Computed values

[PET-MAD-S 1.6 (machine-learned potential)] SnK4S4 (P-43m, no. 215): volume = 30.4 Å³ per atom
[DFT-PBE] LiNaS2 (P3m1, no. 156): volume = 19.9 Å³ per atom
[DFT-PBE] Cd4Se2STe (Pmm2, no. 25), uniaxial strain ∥ [100]: -3%: volume = 30.0 Å³ per atom
[CHGNet 0.3.0 (machine-learned potential)] MgCdSSe (P3m1, no. 156), uniaxial strain ∥ [1-100]: +1.5%: volume = 26.7 Å³ per atom